{"formula": "Cu13Ga2", "sg": "P-1", "xc": "r2SCAN", "mean atomic volume [Å³ per atom]": 11.8}